zinc blende ZnSe, +3% uniaxial strain along [110] | GGA-PBEsol | calculated E_g^dir: 1.117 eV [observed: unstrained ZnSe (cubic, F-43m): band gap = 2.67 eV (300 K)]
CdZnSeTe in P3m1, -3% biaxial strain in the (0001) plane | LDA (remark: doubtful: the gap is so narrow that the bands may be crossed or inverted) | calculated E_g^dir: 0.027 eV